Simulation summary

At the r2SCAN level, Ta2Nb2V3N7 in C2/m (+2.4% biaxial strain in the (001) plane, other dimensions held) shows a mean distance to the nearest neighbour of 2.084 Å, a shortest distance from N to its first shell of neighbours of 1.997 Å and a longest distance from N to its first shell of neighbours of 2.430 Å.